At the r2SCAN meta-GGA level, Co2NbTi3 [#123] shows a formation enthalpy of -0.18 eV per atom.
According to r2SCAN-L, NbPtAg3Pd [C2/m] (remark: doubtful: it includes the strain energy of another functional's geometry) has a formation enthalpy of -0.05 eV per atom.
At the DFT (PBEsol) level, Rb2CaMgSb2 [I4mm] shows a formation enthalpy of -0.68 eV per atom.
According to WC, PbPd6Bi [P4/mmm] (remark: doubtful: it includes the strain energy of another functional's geometry) has a formation enthalpy of -0.27 eV per atom.
According to OFR2, La2YNi9 [R-3m] (remark: doubtful: it includes the strain energy of another functional's geometry) has a formation enthalpy of -0.34 eV per atom.
At the rev-vdW-DF2 level, VMo3Se7Te [P3m1] shows a formation enthalpy of -0.63 eV per atom.
According to r2SCAN meta-GGA, GaRhGd [#189] (remark: doubtful: it includes the strain energy of another functional's geometry) has a formation enthalpy of -0.87 eV per atom.
According to BEEF-vdW, Ni5PdFe3Mn [#25] has a formation enthalpy of -0.04 eV per atom.
At the r2SCAN+rVV10 level, MnNbSb [#129] (remark: doubtful: it includes the strain energy of another functional's geometry) shows a formation enthalpy of 0.03 eV per atom.
At the TPSS level, SnO2 [Pbca] shows a formation enthalpy of -1.67 eV per atom. Experimentally, SnO2 (rutile, P42/mnm) has a formation enthalpy of -138.8 kcal/mol.
At the PET-OMat-S (machine-learned potential) level, Bi2AuK2Cs3 [#166] shows a formation enthalpy of -0.43 eV per atom.
According to mBEEF, SnWBa4O8 [#123] (remark: doubtful: it includes the strain energy of another functional's geometry) has a formation enthalpy of -2.60 eV per atom.